Compound; Space group; Theory; Result
Cr3RuO6(OH)2; C2/m, No. 12; r2SCAN; ΔHf -1.81 eV/atom
LuGa2; Imma, No. 74; r2SCAN; calculated energy band gap 0.00 eV
La4Ti3O12; R-3, No. 148; PBE; bulk modulus B0 147 GPa
Rb2AgTaS4; Fddd, No. 70; PBE; calculated energy band gap 2.53 eV
Ta4NiSi; P4/mcc, No. 124; r²SCAN+rVV10; ΔHf -0.45 eV/atom
Sc4AsP2; C2/c, No. 15; r2SCAN; "theoretical density 3.54 g/cm^3; energy above the convex hull of competing phases 77 meV atom⁻¹; cohesive energy of the solid 5.07 eV/atom; N(EF) 0.40 per eV per atom"
Lu2Pt2Sn; P4/mbm, No. 127; PBE; cell volume per atom 21.3 Å³ per atom
KBaBi; F-43m, No. 216; r²SCAN+rVV10; calculated energy band gap 1.08 eV
CuZn2GaTe4; I-42m, No. 121; PBEsol; ΔHf -0.31 eV/atom
Ni3AuSb8; R-3; r2SCAN; ΔHf -0.14 eV/atom
Li2MgGe; F-43m; HSE06; calculated Eg (direct) 1.88 eV
AgPbF6; P42/m, No. 84; r2SCAN; total magnetic moment per atom 0.12 Bohr magnetons per atom